Task: estimate the transition-state theory on rev-vdW-DF2//r2SCAN+rVV10 result for the reaction O-H* + Ru(EtCp)2 → O-Ru(EtCp)* + EtCpH (Ru(EtCp)2 = bis(ethylcyclopentadienyl)ruthenium) on model SiOCH: methylated a-SiO2, 2.8 Si-CH3 nm⁻², 1.4 OH nm⁻² (1.45 nm² cell, gas at 10 Pa) (remark: this method missed its lab check on sticking probabilities; a higher saddle may lie on the way; one patch of a glass that a learned potential made; the slab may have a lower form).
Answer: activation energy for reaction out of the adsorbed state from the Arrhenius equation at 250 °C 1.84 eV, log10[k(250 °C)/s⁻¹] for the adsorbed precursor state reacting -5.5, log10 of the reverse rate constant in s⁻¹ at 250 °C 6.1 and log10 of the forward turnover frequency in s⁻¹ at 250 °C, neglecting the reverse reaction -12.3

Task: estimate the transition-state theory on HSE06-D3(BJ)//r2SCAN+rVV10 result for the reaction [C2H2N3]* + Mo(CO)6 → [C2H2N3]Mo(CO)5* + CO at a full inhibitor layer of 1,2,4-triazole (bound by triazole + NH2* → C2H2N3* + NH3; 3.4 per nm²), less one molecule per cell, on amorphous Si3N4 surface with 4.3 NH2 nm⁻² and 4.3 NH nm⁻² (1.16 nm² cell, gas at 10 Pa) (remark: not checked against measurements; its edge-sharing tetrahedra may be unusually reactive; one patch of a glass that a learned potential made; the slab has a lower form; with estimated vibrations).
Answer: activation energy for reaction out of the adsorbed state from the Arrhenius equation at 250 °C 1.37 eV, log10[k(250 °C)/s⁻¹] for the adsorbed precursor state reacting -0.4, log10 of the reverse rate constant in s⁻¹ at 250 °C 4.1, k_B T² d ln k_des/dT for the gaseous product at 250 °C 0.20 eV, lg(k_des/s⁻¹) for gaseous product desorption, T = 250 °C 12.5 and log10 of the reaction probability at 250 °C -10.4